We ran r2SCAN on the orthorhombic lanthanum tantalate (100) surface (top layer LaTaO4, then LaTaO4, from the bulk band edges) and found that its IP is 6.13 eV.